DFT results

Na2TaBiO6 in Fm-3m, at 12 GPa
functional: PET-MAD-S 1.6+D3(BJ) (machine-learned potential)
lowest Γ-point phonon frequency excluding acoustic modes (imaginary reported as negative): -211.0 cm^-1